Simulation summary

Formula, Space group, System, Theory, Result
Hf₃Se₄Te₂, "C2/m, monoclinic", "-4.5% biaxial strain parallel to (100), zero out-of-plane strain", HISS, calculated electronic band gap 0.00 eV
TlAt, Fm-3m, -, optB88-vdW, volume 46.1 A^3/atom
KAg₃HfSe₄, "P4̄3m, cubic", -, evGW@r2SCAN, calculated electronic band gap 2.48 eV
CdZn2Te3, Cc, -0.75% biaxial strain in the (001) plane, GLLB-SC, calculated smallest valence-to-conduction band gap at the same k-point 1.702 eV